Calculated properties

We ran r²SCAN on a self-trapped electron in θ-Al2O3 (space group C2/m) (remark: no self-trapped carrier was found) and found that its energy gain upon self-trapping is 0.00 eV.
When electron self-trapping in skutterudite Co2Ge3S3 is calculated with r²SCAN (remark: no self-trapped carrier was found), the energy gain upon self-trapping is 0.00 eV.
When electron self-trapping in CdSe4Zn3 (space group No. 115) is calculated with r2SCAN+rVV10 (remark: no self-trapped carrier was found), the energy gain upon self-trapping is 0.00 eV.
We ran r²SCAN on a self-trapped hole in Bi3ScO6 (space group R-3) and found that its energy gain upon self-trapping is 0.35 eV, its energy level above the valence band maximum is 1.15 eV, its lattice distortion energy is 0.80 eV and its barrier height for site-to-site hopping is 0.12 eV.